## Rh3Ga4(112) (space group P4/mmm)
r2SCAN+rVV10 results
work function: 4.87 eV

## PtZn2 (space group Cmmm)
r2SCAN+rVV10 results
compression modulus: 167 GPa

## Ge2TeSe(0001) (space group R3m)
r2SCAN results
surface energy: 0.05 J/m^2

## Hf2GaGe(111) (space group Pmma)
r2SCAN results
surface energy: 1.48 J/m^2

## KYMgCdSe2S2 (space group R3m)
r2SCAN results
elastic shear modulus: 21 GPa
elastic modulus: 55 GPa

## AlSiTe3 (space group P-31m)
r2SCAN+rVV10 results
compression modulus: 30 GPa

## Ba2ThZrO6 (space group P21/c)
HSE06 results
calculated direct gap Eg^dir: 5.47 eV
calculated E_gap with SO coupling: 5.21 eV
mass per unit volume: 7.02 g/cm3
E_hull (compound itself excluded from the hull): 37 meV per atom

## SrCN2 (space group P63/mmc)
HSE06 results
calculated band-gap energy: 4.36 eV

## LuScAs2(001) (space group I41/amd)
r2SCAN results
work function: 4.24 eV

## Sr2ZnGe3(PO4)6 (space group P1)
r2SCAN results
calculated direct gap Eg^dir: 4.72 eV

## ZrOSe(0001) (space group R-3m)
r2SCAN+rVV10 results
surface energy: 0.17 J/m^2

## ThCoC (space group P42/mmc)
r2SCAN results
maximum on-site magnetic moment: 0.83 μB
spontaneous magnetization: 0.00 T
absolute spin polarisation at the Fermi level: 0.00 %
energy of the lowest non-ferromagnetic order relative to the ferromagnetic state: -13 meV per magnetic atom